Calculated properties

Within r²SCAN+rVV10, a full inhibitor layer of CF3C2H4SH (bound by CF3C2H4SH + OH* → C3H4SF3* + H2O) on amorphous HfO2 surface bearing 6.7 OH groups per nm² (grafting density 3.3 molecules/nm², 1.19 nm² simulation cell) (remark: one patch of a glass that a learned potential made) is found to have a mean length of the S-Hf bonds to the surface of 2.66 Å, a mean Bader charge of a molecule's largest adsorbed fragment of -0.61 e and a change in the cell's dipole moment from the uninhibited surface (positive if its positive end points outward) of -0.73 e Å.

Within optB88-vdW//r²SCAN+rVV10, the reaction Mo(C6H6)2 → Mo(C6H6)* + C6H6* on bare Cu(111) (0.88 nm² cell) (remark: not checked against measurements; a structure isn't fully relaxed) is found to have a reaction energy (from the separated reactants to the adsorbed products) of -1.03 eV.

Within transition-state theory on optB88-vdW//r²SCAN+rVV10, TaCl5 adsorbed on a full inhibitor layer of butanethiol (bound by BuSH → C4H9S* + ½ H2; 5.7 per nm²) on bare Ru(0001) (1.57 nm² cell) (remark: not checked against measurements; with estimated vibrations) is found to have a Arrhenius activation energy of molecular desorption (400 °C) of 0.66 eV, a log10 of the rate constant of molecular desorption in s⁻¹ (250 °C) of 10.3, a log10 of the rate constant of molecular desorption in s⁻¹ (400 °C) of 11.8 and a log10 of the rate constant of molecular desorption in s⁻¹ (550 °C) of 12.6.

Within transition-state theory on rev-vdW-DF2//r²SCAN+rVV10, the reaction [C2H6N]* + MoO2Br2 → Br* + [C2H6N]MoO2Br* at a full inhibitor layer of bis(dimethylamino)dimethylsilane (bound by SiMe2(NMe2)2 → SiC4H12N* + C2H6N*; 1.3 per nm²) on bare (110) face of tungsten (surface cell area 1.48 nm², p = 10 Pa) (remark: not checked against measurements; with estimated vibrations) is found to have a log10 of the reverse rate constant in s⁻¹ (400 °C) of 7.0 and a log10 of the reaction probability per collision (400 °C) of 0.0.

The reaction C5H13O2Si* + H* → C3H8 + C2H6O2Si* at a full inhibitor layer of trimethoxy(propyl)silane (bound by Si(nPr)(OMe)3 + H* → SiC5H13O2* + CH4O; 2.0 per nm²) on OH-terminated a-WO3 (4.1 OH/nm²) as a model for tungsten native oxide (1.46 nm² surface unit cell) was studied in r²SCAN+rVV10 (remark: one patch of a glass that a learned potential made), where its H-C distance at the transition state (a bond that the reaction forms) equals 1.23 Å, its Si-C distance at the transition state (a bond that the reaction breaks) equals 2.04 Å, its O-H distance at the transition state (a bond that the reaction breaks) equals 1.52 Å and its lower bound on the transition state's imaginary frequency equals 698 cm-1.

The reaction O-[C3H9Si]* + Cu(hfac)2 → O-Cu(hfac)* + [C3H9Si]hfac (Cu(hfac)2 = bis(hexafluoroacetylacetonato)copper) at a full inhibitor layer of (dimethylamino)trimethylsilane (bound by SiMe3(NMe2) + H* → SiC3H9* + C2H7N; 2.8 per nm²) on amorphous SiO2 with 4.1 OH per nm² (1.45 nm² cell, gas at 10 Pa) was studied in transition-state theory on r²SCAN+rVV10 (remark: not checked against measurements; crowded by its periodic images; one patch of a glass that a learned potential made; the slab has a lower form; with estimated vibrations), where its log10 of the prefactor of the reaction from the adsorbed state in s⁻¹ (250 °C) equals 11.7 and its log10 of the rate constant of the reaction from the adsorbed state in s⁻¹ (250 °C) equals -12.3.

Bis(acetylacetonato)dicarbonylruthenium adsorbed on a full inhibitor layer of butanethiol (bound by BuSH → C4H9S* + ½ H2; 5.6 per nm²) on TiN (100), bare (surface cell area 1.78 nm², p = 10 Pa) was studied in transition-state theory on optB88-vdW//r²SCAN+rVV10 (remark: not checked against measurements; the reference layer relaxed to a lower form; with estimated vibrations), where its log10 of the equilibrium fractional coverage by the intact molecule, ignoring reactions (250 °C) equals -9.5.

The reaction [C8H17O3P]H* + Hf(NMe2)4 → [C8H17O3P]Hf(NMe2)3* + HNMe2 (Hf(NMe2)4 = tetrakis(dimethylamido)hafnium) at a full inhibitor layer of octylphosphonic acid (bound by OctPO3H2 + NH2* → PC8H18O3* + NH3; 4.3 per nm²) on amorphous Si3N4 with 4.3 NH2 and 4.3 NH per 100 Å² of surface (surface cell area 1.16 nm², p = 10 Pa) was studied in transition-state theory on ωB97M-V//r²SCAN+rVV10 (remark: not checked against measurements; from a constrained structure, not a true saddle; its edge-sharing tetrahedra may be unusually reactive; one patch of a glass that a learned potential made; the final products' energy is unknown; the slab has a lower form; with estimated vibrations), where its log10 of the net rate per site in s⁻¹, ignoring competing reactions (150 °C) equals -40.9, its log10 of the net rate per site in s⁻¹, ignoring competing reactions (250 °C) equals -34.4 and its log10 of the net rate per site in s⁻¹, ignoring competing reactions (350 °C) equals -29.9.

Within r²SCAN+rVV10, the reaction CHO2* + H2 → HCOOH + H* at a full inhibitor layer of HCOOH (bound by HCOOH → CHO2* + ½ H2; 7.2 per nm²) on bare Mo(110) (1.54 nm² cell) (remark: this method missed its lab check on layers' densities and losses; a lower path may exist; the saddle may be that of another motion) is found to have an activation barrier (from the adsorbed state) of 1.47 eV and a transition-state energy (relative to the separated reactants) of 1.36 eV.